NaMnAlF6 (space group P-31c) by hybrid DFT (HSE06) -> calculated lowest direct bandgap 6.47 eV
Cu(BF4)2 (space group C2/m) by r²SCAN+U+rVV10 -> calculated lowest direct bandgap 2.93 eV
Na3Er2SbTe6 (space group C2/m) by r²SCAN+rVV10 (remark: 4f levels left out) -> calculated lowest direct bandgap 2.12 eV, calculated electronic band gap Eg with SOC included 1.90 eV, calculated minimum direct band gap with spin-orbit coupling 1.95 eV
Ac6CmO12 (space group R-3) by hybrid DFT (HSE06) -> calculated lowest direct bandgap 1.63 eV, calculated electronic band gap Eg with SOC included 1.59 eV
LuSeBr (space group Pmmn) by hybrid DFT (HSE06) -> calculated lowest direct bandgap 3.12 eV, calculated electronic band gap Eg with SOC included 3.02 eV
DyHBr2 (space group R3m) by hybrid DFT (HSE06) (remark: 4f levels left out) -> calculated lowest direct bandgap 4.67 eV
CaGa2SnO6 (space group R3) by hybrid DFT (HSE06) -> calculated lowest direct bandgap 4.08 eV, calculated electronic band gap Eg with SOC included 3.88 eV, calculated minimum direct band gap with spin-orbit coupling 4.07 eV
Ba6Rh2AsBr3 (space group C2/m) by hybrid DFT (HSE06) -> calculated lowest direct bandgap 1.23 eV, calculated electronic band gap Eg with SOC included 1.23 eV